First-principles data

corundum-type In₂O₃ (R-3c), (0001) surface plane, 7.3 Å thick by HSE06 => theoretical smallest direct gap 3.016 eV [observed: bulk In2O3 (cubic, Ia-3): band gap = 2.8 eV (direct)]
CsAuS (Cmcm), (100) surface plane, 10.4 Å thick by HISS (remark: doubtful: the k-mesh, or the interpolation on it, may be too coarse) => theoretical smallest direct gap 3.056 eV